{"compound": "InGaO3", "space_group": "R-3", "system": "+1% uniaxial strain along [1-100]", "method": "PBEsol", "average transverse strain [%]": -0.331}